Q: What does r2SCAN give for the (110) surface of Ra2LaOsO6 (space group Fm-3m) (thickness t = 12.2 Å) (remark: not the ground state)?
A: The highest spin magnetic moment among all atomic sites is 1.566 μB.

Task: estimate the HSE06 result for SrAgAuSnS4 (space group C2).
Answer: electron effective mass m* 0.35 m_0

Task: estimate the PBEsol result for the (110) surface of ScHfCo2 (space group P4/mmm) (thickness t = 4.4 Å).
Answer: DOS near EF (about ±0.2 eV) 0.920 states/eV per atom and highest spin magnetic moment among all atomic sites 0.000 μB

Task: estimate the r2SCAN+rVV10 result for Ge3Si2C (space group P3m1).
Answer: DOS near EF (about ±0.2 eV) 0.097 states/eV per atom

Q: What does HSE06 give for a neutral K-on-Rb antisite in MgKRbH4 (space group I4mm, No. 107) (63-atom supercell)?
A: The calculated widest DOS gap near the Fermi level EF is 4.434 eV and the calculated energy of the lowest unoccupied state relative to the highest occupied state is 4.434 eV.

Task: estimate the SG4 result for neutral Hg_Cd in CdHg3S2Te2 (space group R3m) (32-atom supercell, elemental reference states).
Answer: formation enthalpy 0.4 eV

Q: What does SG4 give for the (11-20) surface of La2IrAg (space group R-3m) (thickness t = 8.4 Å)?
A: The E_vac − EF is 3.1 eV.

Q: What does PBEsol give for Be2HgZnSeTe3 (space group Pmm2)?
A: The electron effective mass m* is 0.18 m_0.

Task: estimate the HSE06 result for K2MnCl4Br2 (space group I4/mmm).
Answer: net magnetization 0.3 μB per atom

Q: What does HSE06 give for neutral V_Zr in K2Ag2ZrS4 (space group C2) (simulation box of 36 atoms)?
A: The calculated widest DOS gap near the Fermi level EF is 1.734 eV, the calculated energy of the lowest unoccupied state relative to the highest occupied state is 0.169 eV and the highest spin magnetic moment among all atomic sites is 0.633 μB.

Task: estimate the HISS result for the (010) surface of InAl2B2As5 (space group Cm) (thickness t = 5.6 Å).
Answer: calculated VBM–CBM gap 0.9 eV

Q: What does HSE06+D3(BJ) give for P substituting for S in AgAuS (space group P21/m) (1 in 12) (remark: doubtful: it includes the strain energy of another functional's geometry)?
A: The energy of substitution is 1.3 eV.

Task: estimate the TM result for Sc2Ni3Ge (space group P63/mmc).
Answer: DOS near EF (about ±0.4 eV) 0.616 states/eV per atom

Q: What does HISS give for CoPdNi2 (space group I-4m2) (remark: doubtful: the cells may be in different spin or electronic states, so their differences needn't come from the stated change)?
A: The DOS near EF (about ±0.2 eV) is 0.307 states/eV per atom, the spin polarization around the Fermi energy is -41.78 % and the highest spin magnetic moment among all atomic sites is 2.404 μB.

Task: estimate the BEEF-vdW result for Rb2CaNiF6 (space group Fm-3m).
Answer: highest spin magnetic moment among all atomic sites 1.703 μB

Q: What does r2SCAN give for the (110) surface of BaScAuTe3 (space group Cmcm) (thickness t = 8.3 Å)?
A: The electron affinity (EA) is 3.3 eV.

Task: estimate the SOGGA result for Ra2LuSbO6 (space group Fm-3m) (remark: doubtful: it includes the strain energy of another functional's geometry).
Answer: formation energy -2.7 eV per atom

Task: estimate the SevenNet-l3i5 (machine-learned potential) result for a neutral Ga vacancy in ScHfPd4Ga2 (space group P-6m2) (32-atom cell, from the pure elements).
Answer: formation enthalpy 1.7 eV

Q: What does r2SCAN+D3(BJ) give for neutral Pt_i in ordered PtS0.8Se1.2 (space group P-3m1) (60-atom supercell, elemental reference states)?
A: The formation enthalpy is 1.6 eV.

Task: estimate the HSE06+D3 result for a 2D sheet of Ge2PtS2Te2 (space group C2/m) (2 monolayers).
Answer: energy of cleavage 0.3 J m⁻²

Task: estimate the r2SCAN result for Ga2PAs (space group Pmc21).
Answer: isotropic shear modulus μ (Hill approximation) 52.19 GPa, isotropic Young's modulus in the Voigt–Reuss–Hill (VRH) scheme 128.6 GPa, VRH Poisson's ratio 0.232, Vickers hardness HV from an empirical formula 7.881 GPa, aggregate compressional wave velocity VP 5.610 km/s and shear sound speed (polycrystalline) 3.315 km/s

Task: estimate the r2SCAN result for neutral V_Ta in TaMoIr2 (space group P4/mmm) (32-atom supercell, elemental reference states).
Answer: formation enthalpy 4.5 eV

Q: What does r2SCAN+SOC give for Ti4Mo3 (space group Cm) (remark: doubtful: it includes the strain energy of another functional's geometry)?
A: The formation energy is -0.1 eV per atom.

Q: What does r2SCAN give for a neutral Te vacancy in La6IrTe2 (space group P31m) (27-atom cell)?
A: The mean outward relaxation of the nearest neighbours around the defect is 0.022 Å and the max. displacement of host atoms is 0.067 Å.